TaVN2 (space group P3m1) by PET-OMAD-S (machine-learned potential) → lowest optical-branch frequency at the BZ center (negative for an imaginary mode) 53.28 1/cm
SnZnTe$_2$, sheet by HSE06@PBE → calculated VBM–CBM gap 1.72 eV
ordered Ge$_{0.5}$Si$_{0.5}$O$_2$ (space group C222$_1$), +1% biaxial strain parallel to (010) by MACE-MPA-0 (machine-learned potential) → mean atomic volume 16.0 Å³ per atom
Mg$_5$ZnO$_6$ (space group Cmmm), +1% biaxial strain parallel to (001) by HSE06@PBE → calculated VBM–CBM gap 4.62 eV
La$_2$TiAlSe$_6$ (space group P4/mmm) by DFT-PBE → density of states at the Fermi level 0.542 states/eV per atom
C (space group R-3m) by PBE+rVV10L (remark: without LO-TO splitting) → maximum zone-center phonon frequency (no LO-TO splitting) 1575 1/cm; vs observed: C (diamond, Fd-3m): highest zone-centre phonon 1332 cm⁻¹ (single crystal, Raman)
VHfSi$_2$ (space group Pmmm) by PET-MAD-S 1.6 (machine-learned potential) → heat of formation -0.29 eV/atom
AlInGa2Zn2O8 (space group Pm, #6), -1% strain applied along the [100] axis by PET-OMat-S (machine-learned potential) → total energy per atom referenced to zero strain 0.602 meV per atom, σ$_{uniaxial}$ (tensile > 0) -1.696 GPa
ordered Zr$_{0.5}$Ti$_{0.5}$N (space group P4/mmm), +2.25% biaxial strain parallel to (100) by DFT-PBEsol → density of states within about 0.2 eV of the Fermi energy 0.423 states/eV per atom, mean Fermi velocity ⟨v$_F$⟩ 7.162 10⁵ m/s, total energy per atom referenced to zero strain 17.98 meV per atom, avg. in-plane stress (+ = tension) 11.52 GPa
AlBP$_2$ (space group Pm), +1% [001] uniaxial strain by DFT (LDA) → average electron effective mass 0.36 m_0
ReMoTe$_4$, sheet by DFT-PBE → density of states within about 0.2 eV of the Fermi energy 0.366 states/eV per atom
AuInSn$_2$ (space group P$\bar{6}$m2) by DFT (LDA) → heat of formation -0.03 eV/atom